crystal  space group  case  method  remark  result
ScCoCuIn  F-43m  -  DFT (PBEsol)  -  formation energy -0.24 eV/atom
LuScB2O6  R-3  neutral V_Sc center, 40-atom cell  mBEEF  -  calculated widest gap near the Fermi level 4.475 eV; calculated gap between filled and empty levels 0.000 eV
Rb4OBr2(100) slab  I4/mmm  8.1 Å film  optPBE-vdW  -  ionization potential 2.38 eV
inverse Heusler Mn2FeAl  F-43m  (110) surface, 8.0 Å film  DFT (PBEsol)  doubtful  surface energy 2.58 J/m2
Ca2PdAu  P21/m  (010) surface, 4.5 Å film  r2SCAN meta-GGA  -  surface energy 0.88 J/m2
La6AsP2Te3  P-1  neutral P_i center, 36-atom cell, from the pure elements  r²SCAN+SOC  doubtful: it includes the strain energy of another functional's geometry  formation energy 1.31 eV
CsTiSeS2  P-1  -  DFT (PBEsol)  -  lattice constant a 6.242 Å; lattice constant b 7.627 Å; lattice constant c 7.776 Å; density 3.553 g/cm³; mean distance to the nearest neighbour 2.552 Å; shortest distance between two atoms 2.281 Å
Sn3Ge3Si  Cm  N_Ge center (site 3 of 6), 16.7% N  mBEEF  -  density of states within about 0.4 eV of the Fermi level 0.168 states/eV per atom